r2SCAN with spin–orbit coupling gives negative charge carriers (e⁻) in CaF4Zn in I41/a a 900 K Seebeck coefficient when doped to 1e+18 carriers per cubic centimeter of -565 μV/K, a 900 K Seebeck coefficient when doped to 1e+19 carriers per cubic centimeter of -368 μV/K and a 900 K Seebeck coefficient when doped to 1e+20 carriers per cubic centimeter of -181 μV/K. r2SCAN with spin–orbit coupling gives negative charge carriers (e⁻) in CdCu2Se2SnTe2 in Fmm2 (remark: The undoped crystal's own electrons and holes change the coefficient by 10 μV/K or more up to 10¹⁹ per cm³ at 300 K, up to 10¹⁹ at 600 K and up to 10²⁰ at 900 K, and the second set's often at heavier doping and lower temperature too. Those values hang on the overlap, and on giving electrons and holes the same relaxation time. r2SCAN can close a real gap. HSE06 gives these bands a gap of 0.39 eV) a 900 K Seebeck coefficient when doped to 1e+18 carriers per cubic centimeter of -34 μV/K, a 900 K Seebeck coefficient when doped to 1e+19 carriers per cubic centimeter of -47 μV/K and a 900 K Seebeck coefficient when doped to 1e+20 carriers per cubic centimeter of -99 μV/K. HSE06 with spin–orbit coupling gives holes in AgCaF6In in P42nm a 900 K Seebeck coefficient when doped to 1e+18 carriers per cubic centimeter of 828 μV/K, a 900 K Seebeck coefficient when doped to 1e+19 carriers per cubic centimeter of 629 μV/K, a 900 K Seebeck coefficient when doped to 1e+20 carriers per cubic centimeter of 430 μV/K and a 900 K Seebeck coefficient when doped to 1e+21 carriers per cubic centimeter of 227 μV/K. r2SCAN with spin–orbit coupling gives negative charge carriers (e⁻) in GeLaS3 in P21/c a 900 K Seebeck coefficient when doped to 1e+18 carriers per cubic centimeter of -751 μV/K, a 900 K Seebeck coefficient when doped to 1e+19 carriers per cubic centimeter of -552 μV/K, a 900 K Seebeck coefficient when doped to 1e+20 carriers per cubic centimeter of -355 μV/K and a 900 K Seebeck coefficient when doped to 1e+21 carriers per cubic centimeter of -165 μV/K. r2SCAN with spin–orbit coupling gives negative charge carriers (e⁻) in AlN3SiSr in P21 a 900 K Seebeck coefficient when doped to 1e+18 carriers per cubic centimeter of -768 μV/K, a 900 K Seebeck coefficient when doped to 1e+19 carriers per cubic centimeter of -570 μV/K, a 900 K Seebeck coefficient when doped to 1e+20 carriers per cubic centimeter of -374 μV/K and a 900 K Seebeck coefficient when doped to 1e+21 carriers per cubic centimeter of -187 μV/K. HSE06 with spin–orbit coupling gives holes in La3SiN4F in Pnma a 900 K Seebeck coefficient when doped to 1e+18 carriers per cubic centimeter of 730 μV/K, a 900 K Seebeck coefficient when doped to 1e+19 carriers per cubic centimeter of 532 μV/K, a 900 K Seebeck coefficient when doped to 1e+20 carriers per cubic centimeter of 334 μV/K and a 900 K Seebeck coefficient when doped to 1e+21 carriers per cubic centimeter of 134 μV/K. r2SCAN with spin–orbit coupling gives negative charge carriers (e⁻) in monoclinic yttrium oxide in C2/m a 900 K Seebeck coefficient when doped to 1e+18 carriers per cubic centimeter of -691 μV/K, a 900 K Seebeck coefficient when doped to 1e+19 carriers per cubic centimeter of -493 μV/K, a 900 K Seebeck coefficient when doped to 1e+20 carriers per cubic centimeter of -299 μV/K and a 900 K Seebeck coefficient when doped to 1e+21 carriers per cubic centimeter of -131 μV/K. r2SCAN with spin–orbit coupling gives holes in Ba3Mo2O9 in R-3c (remark: The holes are so heavy that they may hop rather than move in bands, which the calculation assumes) a 900 K Seebeck coefficient when doped to 1e+18 carriers per cubic centimeter of 804 μV/K, a 900 K Seebeck coefficient when doped to 1e+19 carriers per cubic centimeter of 606 μV/K, a 900 K Seebeck coefficient when doped to 1e+20 carriers per cubic centimeter of 408 μV/K and a 900 K Seebeck coefficient when doped to 1e+21 carriers per cubic centimeter of 211 μV/K. r2SCAN with spin–orbit coupling predicts that holes in YbZnPb in P63mc (remark: The undoped crystal's own electrons and holes change the coefficient by 10 μV/K or more up to 10²¹ per cm³ at 300 K, up to 10²¹ at 600 K and up to 10²¹ at 900 K, and the second set's often at heavier doping and lower temperature too. Those values, of which some even have their sign reversed, hang on the overlap, and on giving electrons and holes the same relaxation time. r2SCAN can close a real gap) has a 900 K Seebeck coefficient when doped to 1e+18 carriers per cubic centimeter of -69 μV/K, a 900 K Seebeck coefficient when doped to 1e+19 carriers per cubic centimeter of -69 μV/K, a 900 K Seebeck coefficient when doped to 1e+20 carriers per cubic centimeter of -70 μV/K and a 900 K Seebeck coefficient when doped to 1e+21 carriers per cubic centimeter of -75 μV/K. r2SCAN with spin–orbit coupling gives negative charge carriers (e⁻) in InTe (indium monotelluride) in R3m (remark: The undoped crystal's own electrons and holes change the coefficient by 10 μV/K or more up to 10¹⁸ per cm³ at 900 K, and the second set's often at heavier doping and lower temperature too. Those values hang on the gap, and on giving electrons and holes the same relaxation time. r2SCAN usually makes a gap too narrow. HSE06 gives these bands a gap of 0.90 eV) a 900 K Seebeck coefficient when doped to 1e+18 carriers per cubic centimeter of -292 μV/K, a 900 K Seebeck coefficient when doped to 1e+19 carriers per cubic centimeter of -396 μV/K, a 900 K Seebeck coefficient when doped to 1e+20 carriers per cubic centimeter of -216 μV/K and a 900 K Seebeck coefficient when doped to 1e+21 carriers per cubic centimeter of -85 μV/K. HSE06 with spin–orbit coupling gives negative charge carriers (e⁻) in AgPS in Pnma a 900 K Seebeck coefficient when doped to 1e+18 carriers per cubic centimeter of -487 μV/K, a 900 K Seebeck coefficient when doped to 1e+19 carriers per cubic centimeter of -480 μV/K, a 900 K Seebeck coefficient when doped to 1e+20 carriers per cubic centimeter of -285 μV/K and a 900 K Seebeck coefficient when doped to 1e+21 carriers per cubic centimeter of -91 μV/K. r2SCAN with spin–orbit coupling predicts that negative charge carriers (e⁻) in KBe2(BO3)F2 (KBBF) in R32 has a 900 K Seebeck coefficient when doped to 1e+18 carriers per cubic centimeter of -568 μV/K, a 900 K Seebeck coefficient when doped to 1e+19 carriers per cubic centimeter of -371 μV/K and a 900 K Seebeck coefficient when doped to 1e+20 carriers per cubic centimeter of -184 μV/K. r2SCAN with spin–orbit coupling predicts that holes in Zn3(AsO4)2·8H2O in C2/m (remark: The holes are so heavy that they may hop rather than move in bands, which the calculation assumes) has a 900 K Seebeck coefficient when doped to 1e+18 carriers per cubic centimeter of 815 μV/K, a 900 K Seebeck coefficient when doped to 1e+19 carriers per cubic centimeter of 617 μV/K, a 900 K Seebeck coefficient when doped to 1e+20 carriers per cubic centimeter of 419 μV/K and a 900 K Seebeck coefficient when doped to 1e+21 carriers per cubic centimeter of 222 μV/K. r2SCAN with spin–orbit coupling predicts that holes in Mo3Se6Te2W in P3m1 (remark: The undoped crystal's own electrons and holes change the coefficient by 10 μV/K or more up to 10¹⁸ per cm³ at 600 K and up to 10²⁰ at 900 K, and the second set's often at heavier doping and lower temperature too. Those values, of which some even have their sign reversed, hang on the gap, and on giving electrons and holes the same relaxation time. r2SCAN usually makes a gap too narrow. HSE06 gives these bands a gap of 0.83 eV) has a 900 K Seebeck coefficient when doped to 1e+18 carriers per cubic centimeter of -106 μV/K, a 900 K Seebeck coefficient when doped to 1e+19 carriers per cubic centimeter of 103 μV/K, a 900 K Seebeck coefficient when doped to 1e+20 carriers per cubic centimeter of 273 μV/K and a 900 K Seebeck coefficient when doped to 1e+21 carriers per cubic centimeter of 105 μV/K. HSE06 with spin–orbit coupling predicts that holes in CaO6SiTe in P312 (remark: The holes are so heavy that they may hop rather than move in bands, which the calculation assumes) has a 900 K Seebeck coefficient when doped to 1e+18 carriers per cubic centimeter of 914 μV/K, a 900 K Seebeck coefficient when doped to 1e+19 carriers per cubic centimeter of 716 μV/K, a 900 K Seebeck coefficient when doped to 1e+20 carriers per cubic centimeter of 517 μV/K and a 900 K Seebeck coefficient when doped to 1e+21 carriers per cubic centimeter of 318 μV/K. r2SCAN with spin–orbit coupling gives holes in hexagonal diplatinum silicide (remark: The undoped crystal's own electrons and holes change the coefficient by 10 μV/K or more up to 10²¹ per cm³ at 300 K, up to 10²¹ at 600 K and up to 10²¹ at 900 K, and the second set's often at heavier doping and lower temperature too. Those values hang on the overlap, and on giving electrons and holes the same relaxation time. HSE06 gives these bands no gap) a 900 K Seebeck coefficient when doped to 1e+18 carriers per cubic centimeter of 19 μV/K, a 900 K Seebeck coefficient when doped to 1e+19 carriers per cubic centimeter of 19 μV/K, a 900 K Seebeck coefficient when doped to 1e+20 carriers per cubic centimeter of 19 μV/K and a 900 K Seebeck coefficient when doped to 1e+21 carriers per cubic centimeter of 18 μV/K. HSE06 with spin–orbit coupling predicts that holes in Ag2Al2SeS3 in C2 has a 900 K Seebeck coefficient when doped to 1e+18 carriers per cubic centimeter of 808 μV/K, a 900 K Seebeck coefficient when doped to 1e+19 carriers per cubic centimeter of 610 μV/K, a 900 K Seebeck coefficient when doped to 1e+20 carriers per cubic centimeter of 411 μV/K and a 900 K Seebeck coefficient when doped to 1e+21 carriers per cubic centimeter of 212 μV/K. r2SCAN with spin–orbit coupling predicts that electrons in LaInTeO6 in P312 has a 900 K Seebeck coefficient when doped to 1e+18 carriers per cubic centimeter of -555 μV/K, a 900 K Seebeck coefficient when doped to 1e+19 carriers per cubic centimeter of -358 μV/K and a 900 K Seebeck coefficient when doped to 1e+20 carriers per cubic centimeter of -173 μV/K. r2SCAN with spin–orbit coupling predicts that electrons in Cu2HgGeSe2S2 in Fmm2 (remark: The undoped crystal's own electrons and holes change the coefficient by 10 μV/K or more up to 10¹⁸ per cm³ at 600 K and up to 10¹⁹ at 900 K, and the second set's often at heavier doping and lower temperature too. Those values hang on the gap, and on giving electrons and holes the same relaxation time. r2SCAN usually makes a gap too narrow. HSE06 gives these bands a gap of 0.81 eV) has a 900 K Seebeck coefficient when doped to 1e+18 carriers per cubic centimeter of -105 μV/K, a 900 K Seebeck coefficient when doped to 1e+19 carriers per cubic centimeter of -138 μV/K and a 900 K Seebeck coefficient when doped to 1e+20 carriers per cubic centimeter of -133 μV/K. r2SCAN with spin–orbit coupling predicts that electrons in SnP3 in R-3m (remark: The undoped crystal's own electrons and holes change the coefficient by 10 μV/K or more up to 10²¹ per cm³ at 300 K, up to 10²¹ at 600 K and up to 10²¹ at 900 K, and the second set's often at heavier doping and lower temperature too. Those values, of which some even have their sign reversed, hang on the overlap, and on giving electrons and holes the same relaxation time. r2SCAN can close a real gap. HSE06 gives these bands no gap) has a 900 K Seebeck coefficient when doped to 1e+18 carriers per cubic centimeter of 9 μV/K, a 900 K Seebeck coefficient when doped to 1e+19 carriers per cubic centimeter of 9 μV/K, a 900 K Seebeck coefficient when doped to 1e+20 carriers per cubic centimeter of 9 μV/K and a 900 K Seebeck coefficient when doped to 1e+21 carriers per cubic centimeter of 11 μV/K. HSE06 with spin–orbit coupling gives negative charge carriers (e⁻) in GaN3Sr3 in P63/m a 900 K Seebeck coefficient when doped to 1e+18 carriers per cubic centimeter of -466 μV/K, a 900 K Seebeck coefficient when doped to 1e+19 carriers per cubic centimeter of -272 μV/K and a 900 K Seebeck coefficient when doped to 1e+20 carriers per cubic centimeter of -108 μV/K. HSE06 with spin–orbit coupling gives negative charge carriers (e⁻) in Ag2MgSnTe4 in I-4 a 900 K Seebeck coefficient when doped to 1e+18 carriers per cubic centimeter of -529 μV/K, a 900 K Seebeck coefficient when doped to 1e+19 carriers per cubic centimeter of -358 μV/K, a 900 K Seebeck coefficient when doped to 1e+20 carriers per cubic centimeter of -189 μV/K and a 900 K Seebeck coefficient when doped to 1e+21 carriers per cubic centimeter of -71 μV/K. HSE06 with spin–orbit coupling gives negative charge carriers (e⁻) in Ca2GePd2 in Fdd2 a 900 K Seebeck coefficient when doped to 1e+18 carriers per cubic centimeter of -5 μV/K, a 900 K Seebeck coefficient when doped to 1e+19 carriers per cubic centimeter of -6 μV/K, a 900 K Seebeck coefficient when doped to 1e+20 carriers per cubic centimeter of -14 μV/K and a 900 K Seebeck coefficient when doped to 1e+21 carriers per cubic centimeter of -58 μV/K. HSE06 with spin–orbit coupling gives holes in P3RhSi3 in P21 a 900 K Seebeck coefficient when doped to 1e+18 carriers per cubic centimeter of 700 μV/K, a 900 K Seebeck coefficient when doped to 1e+19 carriers per cubic centimeter of 502 μV/K, a 900 K Seebeck coefficient when doped to 1e+20 carriers per cubic centimeter of 305 μV/K and a 900 K Seebeck coefficient when doped to 1e+21 carriers per cubic centimeter of 122 μV/K.